Calculated properties

Crystal	Space group	Case	Functional	Remark	Result
unsupported 8-cation-layer HfO2 (010) slab cleaved from the antipolar Pbca phase	-	10.0 x 5.2 x 5.0 Å reference cell for hkl, uncovered surfaces	PBEsol on r²SCAN+rVV10 geometries	not checked against measurements	surface energy σ (mean of both faces) 1.8 J/m2; total energy relative to the bulk m-phase (P21/c) 398.0 meV per cation; E_rel of the parent crystal (reference: bulk monoclinic P21/c) 42.3 meV per cation; abs(E_vac(top face) − E_vac(bottom face)) 0.00 eV
gas-phase dissociative ionization e⁻ + InMe → In⁺ + CH3 + 2 e⁻	-	-	B2GP-PLYP-D3(BJ)//ωB97X-D3(BJ)	not checked against measurements	thermochemical threshold at 0 K 7.90 eV
amorphous In-Ga-Zn oxide (In:Ga:Zn = 3:1:1)	-	In atom (bonded to 5 O; 3.67 Å from the defect) at an O vacancy (charge 0; the missing O was bonded to 2 In and 1 Zn; nearest metals In at 1.3 Å, In at 2.2 Å, Zn at 2.8 Å, Ga at 3.2 Å and In at 3.5 Å)	HSE06 on r²SCAN geometries	such values missed their lab check, which had only other elements; a learned potential made the glass; includes a lasting rearrangement of the glass	C_Q(¹¹⁵In) -291 MHz
Rb–Hf pair (neutral atoms, isolated)	-	lowest-lying state found, measured from the free-atom dissociation limit	scalar-relativistic CCSD(T)	not checked against measurements; lacks spin-orbit coupling, which matters here	E_int at R = 3 Å 0.221 eV
BHCl2(ads) → BCl2(ads) + H(ads) on the Ir(111) surface	-	-	r²SCAN+rVV10//rev-vdW-DF2	the same calculation in rev-vdW-DF2 missed its lab check; the saddle is mainly another motion than the bond's breaking	Ea from the adsorbed reactant 0.19 eV; TS energy vs. gas-phase reactant -1.42 eV
gas-phase ion-pair formation e⁻ + AlMe(nPr) → Al(nPr)⁺ + CH3⁻ + e⁻	-	-	ωB97M-V//ωB97X-D3(BJ)	not checked against measurements	thermochemical threshold at 0 K 9.05 eV
Si	-	Re_{i} defect, charge 0, spin 1/2, about D2 symmetry, nucleus: Si with 4 Si at 2.35 to 2.36 Å, 4.5 Å from the atom with the most spin, mean of 4 alike, the higher in isotropic coupling's size of 2 such	r²SCAN on HSE06 geometries	sensitive to the k-mesh; the isotropic part lacks core polarization	isotropic HFCC of ²⁹Si -24.7 MHz; b(²⁹Si) (A∥ = a + 2b) -0.71 MHz
amorphous SiO2 film surface with an areal OH density of 4.1/nm²	-	reaction O-H* + HfCl4 → O-HfCl3* + HCl at a full inhibitor layer of butyl(dimethylamino)dimethylsilane (bound by SiMe2(nBu)(NMe2) + H* → SiC6H15* + C2H7N; 2.1 per nm²), less one molecule per cell,, 1.45 nm² periodic slab, gas held at 10 Pa	transition-state theory on HSE06-D3(BJ)//r²SCAN+rVV10	not checked against measurements; one patch of a glass that a learned potential made; the slab has a lower form; with estimated vibrations	lg(r_net / s⁻¹) per site, competing pathways excluded, T = 150 °C 4.1; lg(r_net / s⁻¹) per site, competing pathways excluded, T = 250 °C 3.7; lg(r_net / s⁻¹) per site, competing pathways excluded, T = 350 °C 3.1
Rh	-	Ga_{Rh} defect	GGA-PBEsol	this method missed its lab check	triply degenerate eigenvalue of the elastic dipole tensor (> 0 for dilatation of the crystal) 0.6 eV
Pt7Zn12	Pbam	-	r²SCAN+rVV10//rev-vdW-DF2	not checked against measurements	formation enthalpy at 298 K including harmonic vibrational contributions -0.531 eV/atom
hydroxylated MgO(111), 13.1 bridging OH/nm²	-	reaction OH* + aniline → NHPh* + H2O (surface group's replacement), surface cell area 0.91 nm²	r²SCAN+rVV10	not checked against measurements; a lower path may exist; includes a rearrangement after desorption; the product isn't quite the equation's	maximum uphill energy along the full pathway through desorption, from any state to any later one 2.64 eV
4H-SiC	-	As_{i} defect	HSE	a lower state may be missing; the guest may have taken a host atom's site; this method missed its lab check on levels	ZPL energy for electron capture by the +2 charge state 1.78 eV; Franck-Condon shift dFC for capture of an electron by a center of charge +2 0.57 eV; average vibrational quantum for electron capture by a centre of charge +2 76 meV; lower limit of the Huang-Rhys parameter for electron capture at q = +2 7.5; classical electron capture barrier for charge state +2 0.64 eV; peak emission energy Eem for electron capture at charge +2 (if radiative) 1.21 eV